Calculated properties

The (100) surface of Y2ScInN4 (space group I4/mmm) (7.2 Å film) was studied in PBE, where its ionization potential equals 3.44 eV.
A freestanding sheet of rhombohedral Sb2SeTe2 (space group R3m) (2 ML) was studied in vdW-DF-cx (remark: doubtful), where its ionization potential equals 5.37 eV.
The (010) surface of Zn5S2Se2Te (space group Imm2) (8.0 Å film) was studied in PBEsol, where its ionization potential equals 5.24 eV.
a cubic AlSb(110) slab (space group F-43m) (6.6 Å thick film) was studied in PW91, where its ionization potential equals 4.83 eV. Experimentally, it has an ionisation energy of 5.22 eV (single crystal, (110) face, 2e+17 carriers per cm³, 300 K, p-type, photoemission threshold).